Computed values

tetragonal ordered CuIn$_{0.5}$Ga$_{0.5}$S$_{2}$ (I$\bar{4}$) was studied in r2SCAN meta-GGA, where its 16 component of the elastic stiffness tensor in Voigt notation equals -0.7 GPa.
monoclinic Cs$_{5}$Tc$_{2}$N$_{6}$ (cesium technetium nitride) (C2/c) was studied in r²SCAN+rVV10, where its magnetic moment per atom equals 0.00 μB/atom.
Within r2SCAN meta-GGA, tetragonal Ti-Ru-Cu compound Ti$_{3}$RuCu$_{2}$ (P4/mmm) is found to have a magnitude of the Cu quadrupole coupling constant of 0.578 MHz and a maximum copper nuclear quadrupole resonance (NQR) frequency of 0.289 MHz.
Hf2Co2PdAl5 (P4/mbm) was studied in r2SCAN meta-GGA, where its plasma frequency equals 3.09 eV, its root mean square (RMS) electron velocity on the Fermi surface equals 4.01 ×10⁵ m/s, its product of resistivity and mean free path equals 22.0 ×10⁻¹⁶ Ω m², its minimum plasma frequency equals 3.03 eV, its maximum Drude plasma frequency equals 3.21 eV and its resistivity scaling figure of merit ρλ for the best axis equals 20.1 ×10⁻¹⁶ Ω m².